First-principles data

RPBE at r²SCAN's lattice predicts that a vacancy–B defect pair (V$_{\mathrm{C}}$–B$_{\mathrm{Si}}$) in 3C-silicon carbide (F$\bar{4}$3m, no. 216) (3C polytype, charge +1, C3v symmetry) has a ⟨d(B–C)⟩ over 3 C neighbors of the defect B of 1.633 angstrom.

RPBE//r²SCAN+rVV10 predicts that the etch step (*Ge)GeH2F → *GeF + GeH2(g) (GeH2 leaving) on Ge(111) surface with each topmost Ge atom bonded to one H atom (1.25 nm² cell) (remark: r2SCAN+rVV10 missed its lab check on barriers; the products lie above the transition state; the saddle covers only part of the step) has a kinetic barrier of 1.55 eV and an effective barrier (largest energy rise from an earlier to a later state along the pathway, including desorption) of 1.74 eV.

r²SCAN+rVV10 predicts that the etch step (*N)3Si(OH) + H2O(g) → (*N)2Si(OH)2 + *NH (H2O breaking the Si-N back bond) on amorphous Si$_{3}$N$_{4}$ functionalized with NH$_{2}$ (4.3/nm²) and NH (4.3/nm²) (at the Si that starts bonded to O at 1.65, N at 1.74, N at 1.75 and N at 1.77 Å, whose 1.77 Å bond breaks, 1.16 nm² cell) (remark: not checked against measurements; one patch of a glass that a learned potential made; one site of one small amorphous model; the surface is metastable, as it has a lower form) has an E$_{ads}$ of the reactant (negative if bound) of -0.66 eV and a ΔE$_{rxn}$ (separated reactants → product, best site found) of -0.81 eV.

ωB97X-D3(BJ) gives the gas-phase protolysis Ni(EtCp)2 + N2H4 → Ni(NH2NH)(EtCp) + EtCpH (EtCpH: 1-ethylcyclopentadiene) a Δ‡S at 298 K and 1 bar (triplet path, vs. separated reactants) of -173.9 J/(mol K) and a ZPE term in the triplet-channel enthalpy barrier referenced to infinitely separated reactants of -7.2 kJ/mol.

B3LYP-D4/C-PCM predicts that the aqueous cleavage of the Al-Sb bond of AlCl2(H2O)-SbH2 (a cluster model of AlSb) by acid hydrolysis with H3O⁺ (3 further explicit waters, etchant at 1 mol/L, hydrolysis) (remark: this method missed its lab check; the metal has fewer neighbors than in many solids, so may react far more easily than its film; the metal may hold too few waters; ωB97M-V's barriers on metals are below measured ones) has a free-energy increase ΔG at 25 °C between the two states identified by ωB97M-V as setting the barrier of 62.3 kJ/mol.

HSE06 gives a Ge–Fe defect pair (Ge$_{\mathrm{Ga}}$–Fe$_{\mathrm{Ga}}$) in β-gallium oxide (in its lowest form at each charge) (remark: the supercell may bias an open shell's anisotropy; not checked against measurements) a lowest principal value of the elastic dipole tensor for q = +1, E$_{F}$ = E$_{VBM}$ (positive = expansive) of -0.1 eV, a middle principal elastic dipole moment at charge +1, Fermi level at VBM (sign convention: positive expands the crystal) of 1.0 eV and a maximum eigenvalue of the elastic dipole tensor P$_{ij}$ for q = +1 and E$_{F}$ = E$_{VBM}$ (positive = expansive) of 2.0 eV.

DD-PBE0 on HSE06 geometries gives Zn on Hf's site in HfSiO4 (I41/amd) (charge -1, spin 1/2, about Cs symmetry, nucleus: O with 1 Si at 1.57 Å and 1 Hf at 2.09 Å, 2.54 Å from the atom with the most spin) (remark: this charge is never the stable one; the sign means little, as η is near 1) a quadrupolar coupling constant χ of oxygen-17 of 3.19 MHz.

HSE06 ΔSCF on r²SCAN geometries predicts that an O atom (neighbours Zn at 1.99 Å (which has 4 O), In at 2.14 Å (5 O), In at 2.23 Å (6 O), In at 2.34 Å (6 O)) in amorphous multicomponent oxide with In, Ga and Zn cations in a mole ratio of 4:1:1 (defect-free, quenched sample 6) (remark: not checked against measurements; a learned potential made the glass) has an O 1s BE shift vs. mean O BE of the defect-free film of 0.03 eV.